Computed values

Crystal	System	Theory	Remark	Result
conversion of the ring species cyclo[C(O)CH2CHCHCHCHCHCH]* to cyclo[C(O)CHCHCHCHCHCHCH]* with release of H* onto Cu(111)	-	optB88-vdW//rev-vdW-DF2	not checked against measurements	reaction energy (each species adsorbed separately) 0.24 eV
clean (0001) surface of ruthenium	reaction Hf(NMe2)4 → Hf(NMe2)3* + NMe2* (Hf(NMe2)4 = tetrakis(dimethylamido)hafnium) at a full inhibitor layer of methanethiol (bound by MeSH → CH3S* + ½ H2; 6.3 per nm²), supercell area of 1.57 nm²	r2SCAN+rVV10	not checked against measurements; the inhibitors move aside, over an unknown barrier	reaction energy (from the separated reactants to the adsorbed products) 1.00 eV
amorphous Si3N4 with 4.3 NH2 and 4.3 NH per nm²	reaction [C4H10O3Si]H* + Hf(NMe2)4 → [C4H10O3Si]Hf(NMe2)3* + HNMe2 (Hf(NMe2)4 = tetrakis(dimethylamido)hafnium) at a full inhibitor layer of butyltrihydroxysilane (bound by Si(nBu)(OH)3 + NH2* → SiC4H11O3* + NH3; 3.4 per nm²), less one molecule per cell,, 1.16 nm² cell	optB88-vdW//r2SCAN+rVV10	not checked against measurements; its edge-sharing tetrahedra may be unusually reactive; one patch of a glass that a learned potential made; the reference layer relaxed to a lower form; the slab has a lower form	reaction energy (from the separated reactants to the adsorbed products) -2.18 eV
the reaction SiH3OC(CH3)(CHC(CH3)(O))* → SiH2OC(CH3)(CHC(CH3)(O))* + H* on Mo(321)	-	r2SCAN+rVV10//rev-vdW-DF2	not checked against measurements; a lower, chelated state may have been missed	reaction energy (each species adsorbed separately) -1.53 eV
amorphous WO3 with 4.1 OH/nm² (model of the native oxide on W)	reaction C3H9Si* + H2 → C3H10Si + H* at a full inhibitor layer of (dimethylamino)trimethylsilane (bound by SiMe3(NMe2) + H* → SiC3H9* + C2H7N; 2.7 per nm²), supercell area of 1.46 nm²	ωB97M-V//r2SCAN+rVV10	r2SCAN+rVV10 missed its lab check on layers' densities and losses; one patch of a glass that a learned potential made	reaction energy (from the separated reactants to the adsorbed products) 1.19 eV; reaction energy (from the separated reactants to the separated products) 1.66 eV; desorption energy of the gaseous product 0.47 eV
elementary step cyclo-C6* → open-chain C6* over Si-terminated NiSi2(111)	chain-C6: a chain of bare carbon atoms, ring-C6: a ring of bare carbon atoms	RPBE//rev-vdW-DF2	not checked against measurements; the surface itself rearranges	reaction energy (each species adsorbed separately) -1.53 eV
amorphous SiO2 with 4.1 OH/nm²	reaction O-H* + Ru(EtCp)2 → O-Ru(EtCp)* + EtCpH (Ru(EtCp)2 = bis(ethylcyclopentadienyl)ruthenium) at a full inhibitor layer of benzotriazole (bound by benzotriazole + OH* → C6H4N3* + H2O; 2.1 per nm²), supercell area of 1.45 nm²	HSE06-D3(BJ)//r2SCAN+rVV10	not checked against measurements; one patch of a glass that a learned potential made; the separated products may be too high; the slab has a lower form	reaction energy (from the separated reactants to the separated products) 1.95 eV
the reaction SiF* + H* → HF* + Si* on Si-terminated NbSi2(10-12)	-	rev-vdW-DF2	not checked against measurements	reaction energy (each species adsorbed separately) 1.80 eV
I atom transfer from adsorbed AlH(CH3)2I to the Al-terminated Al3Ta(110) surface, leaving AlH(CH3)2*	-	optB88-vdW//rev-vdW-DF2	this method puts whole depositions too far uphill	reaction energy (each species adsorbed separately) -0.23 eV
bare TiN(100)	reaction [CH3O]* + HfCl4 → Cl* + [CH3O]HfCl3 at a full inhibitor layer of trimethoxy(propyl)silane (bound by Si(nPr)(OMe)3 → SiC5H13O2* + CH3O*; 1.7 per nm²), 1.78 nm² cell	rev-vdW-DF2//r2SCAN+rVV10	not checked against measurements	reaction energy (from the separated reactants to the separated products) -0.49 eV
2×1-reconstructed Ge(100) with both atoms of each dimer terminated by one H apiece	reaction Ge-H* + GeCl4 → Ge-GeCl3* + HCl, supercell area of 1.28 nm²	rev-vdW-DF2//r2SCAN+rVV10	not checked against measurements	reaction energy (from the separated reactants to the separated products) -0.55 eV
H atom transfer from adsorbed CH3O to the Al-terminated RuAl(100) surface, leaving HCHO*	-	r2SCAN+rVV10//rev-vdW-DF2	not checked against measurements	reaction energy (each species adsorbed separately) 0.86 eV
bare WZ ZnO (10-10) surface	etch step HBr(g) → Br (on 1 Zn) + H (on 1 O) (HBr splitting its H-Br bond, starting over Zn and O), in-plane cell area of 1.34 nm²	HSE06-D3(BJ)//r2SCAN+rVV10	not checked against measurements	reaction energy (from the separated reactants to the product) -2.40 eV; energy of the same dissociation (from the separated reactants to its lowest product found, which may be bonded otherwise than in the equation) -2.52 eV
dissociation of adsorbed W(CO)3 into adsorbed W(CO)2 and CO on the Si-terminated (112) surface of tetragonal WSi2	-	rev-vdW-DF2	this method puts whole depositions too far uphill	reaction energy (each species adsorbed separately) 0.47 eV
H atom transfer from adsorbed SiH3I to the Si-terminated Mo3Si(110) surface, leaving SiH2I*	-	rev-vdW-DF2	not checked against measurements	reaction energy (each species adsorbed separately) 0.28 eV
dissociation of adsorbed CH3CH(CH)CH3 into adsorbed CH3CH(C)CH3 and H on the Al/Co-terminated CoAl(110) surface	-	RPBE//rev-vdW-DF2	not checked against measurements	reaction energy (each species adsorbed separately) -0.73 eV
amorphous Ta2O5 with 4.7 OH/nm²	reaction [C5H7O2]* + Ru(EtCp)2 → EtCp* + [C5H7O2]Ru(EtCp)* (Ru(EtCp)2 = bis(ethylcyclopentadienyl)ruthenium) at a full inhibitor layer of acetylacetone (enol) (bound by Hacac + OH* → C5H7O2* + H2O; 3.1 per nm²), less one molecule per cell,, supercell area of 1.27 nm²	optB88-vdW//r2SCAN+rVV10	not checked against measurements; one patch of a glass that a learned potential made; the slab has a lower form	reaction energy (from the separated reactants to the adsorbed products) 1.50 eV
Al(CH3CH(CH2)CH3)Cl2* → Al(CH3CH(CH2)CH3)Cl* + Cl* on the Al/Rh-terminated RhAl(110) surface	-	rev-vdW-DF2	this method puts whole depositions too far uphill	reaction energy (each species adsorbed separately) -0.01 eV
elementary step SiH2* → SiH* + H* on the Si-terminated (011) surface of PtSi (axes b < a < c)	-	RPBE//rev-vdW-DF2	not checked against measurements	reaction energy (each species adsorbed separately) -0.40 eV
amorphous TiO2 with 4.1 OH/nm²	reaction Ru(tmm)(CO)3 → Ru(tmm)(CO)2* + CO (Ru(tmm)(CO)3 = tricarbonyl(trimethylenemethane)ruthenium) at a full inhibitor layer of aniline (bound by aniline + OH* → C6H6N* + H2O; 2.7 per nm²), less one molecule per cell,, supercell area of 1.46 nm²	optB88-vdW//r2SCAN+rVV10	not checked against measurements; one patch of a glass that a learned potential made	reaction energy (from the separated reactants to the adsorbed products) -0.18 eV; reaction energy (from the separated reactants to the separated products) 0.27 eV
clean (0001) surface of cobalt	reaction C2H3O2* → C2H3O* + O* at a full inhibitor layer of acetic acid (bound by AcOH → C2H3O2* + ½ H2; 6.8 per nm²), supercell area of 1.47 nm²	RPBE//r2SCAN+rVV10	r2SCAN+rVV10 missed its lab check on layers' densities and losses; other bonds change too; the products may lie far above their lowest places	reaction energy (to the adsorbed products) 1.52 eV
dissociation of adsorbed COOH into adsorbed CO2 and adsorbed H on the Si-terminated (021) surface of C49-TiSi2 (indexed with a < c < b)	-	RPBE//rev-vdW-DF2	not checked against measurements	reaction energy (each species adsorbed separately) -0.10 eV
Ir(C2H4)(a) → Ir(a) + C2H4(a) on the (211) face of iridium	-	rev-vdW-DF2	this method puts whole depositions too far uphill	reaction energy (each species adsorbed separately) 0.06 eV
splitting of surface-bound MoNBr3 into surface-bound MoNBr2 and one bromine adatom on the (001) face of beta-Mo2N terminated by molybdenum and nitrogen	-	optB88-vdW//rev-vdW-DF2	this method puts whole depositions too far uphill	reaction energy (each species adsorbed separately) -0.04 eV
reaction P2* → 2 P* on Al-terminated θ-CuAl2(001)	-	RPBE//rev-vdW-DF2	not checked against measurements; the surface itself rearranges	reaction energy (each species adsorbed separately) -1.29 eV
(0001) face of 4H-SiC with a single OH on every outermost silicon	reaction OH* + BuSH → SBu* + H2O (BuSH = butanethiol), supercell area of 0.98 nm²	ωB97M-V//r2SCAN+rVV10	not checked against measurements; on the hexagonally stacked one of this polytype's two terraces	reaction energy (from the separated reactants to the adsorbed products) 0.54 eV; reaction energy (from the separated reactants to the separated products) 0.84 eV; desorption energy of the gaseous product 0.31 eV
Si22C22O33H66 model of organosilicate glass (SiCOH) with a methyl-to-silicon ratio of 1	reaction Si-O + HF → Si-F + H-O of one molecule with one Si-O bond, a single typical 1.63 Å bond between the attacked Si (bound to 3 O, 1 C) and the leaving O (bound to 2 Si, bond angle 133°)	PBE0-D3(BJ) on r2SCAN+rVV10 geometries	the same calculation in r2SCAN+rVV10 missed its lab check on reaction energies; the glass is a bond-switching model	reaction energy (from the free gas and the empty glass, negative if favourable) -0.24 eV
Si(100)-(2×1), with one Br on each dimer atom	etch step (*Si)SiBr3 → *SiBr + SiBr2(g) (SiBr2 leaving; once the site has reacted with 2 HBr), 1.18 nm² cell	RPBE//r2SCAN+rVV10	r2SCAN+rVV10 missed its lab check on desorption; includes the strain of a crowded layer	reaction energy (to the separated products) -1.33 eV; desorption energy of the gaseous product -0.36 eV
Cl atom transfer from adsorbed SiHCl3 to the Si-terminated CoSi2(111) surface, leaving SiHCl2*	-	rev-vdW-DF2	not checked against measurements	reaction energy (each species adsorbed separately) -0.77 eV
dissociation of adsorbed SiC into C* and Si* on Rh(211)	-	optB88-vdW//rev-vdW-DF2	not checked against measurements	reaction energy (each species adsorbed separately) -0.94 eV
bond scission of adsorbed SiH(CH3)2 that gives Si(CH3)2* and H* on nickel (111)	-	optB88-vdW//rev-vdW-DF2	not checked against measurements	reaction energy (each species adsorbed separately) -0.22 eV
Si4O5N2 (amorphous)	reaction Si-O + H2O → Si-OH + H-O of one molecule with one Si-O bond, one site picked for a low-lying TS, d(Si–O) = 1.64 Å, ∠Si–O–Si = 94°, attacked Si bound to 3 O + 1 N, leaving O to 2 Si	rev-vdW-DF2 on r2SCAN+rVV10 geometries	the same calculation in r2SCAN+rVV10 missed its lab check on reaction energies; a learned potential made the glass	reaction energy (from the free gas and the empty glass, negative if favourable) -0.69 eV